Calculated properties

β-silicon nitride, Ti(Si)-Mg(Si) complex, charge -1, C1 symmetry, local vibrational mode: the 4th highest of 4, mostly of atoms other than the defect's Mg, in a phonon gap
functional: r2SCAN
remark: may lie within the host's longitudinal optical band
fractional contribution to the kinetic energy of the mode from one nitrogen atom located 2.00 Å from the defect magnesium: 0.60
squared amplitude of the normalized mass-weighted eigenvector on a nearby Si atom (larger value of 2 such atoms): 0.10
normalised kinetic energy distribution (KED) weight of the Si atom contributing less to the mode out of 2 nearby: 0.10
mode kinetic energy fraction on the defect Mg: 0.05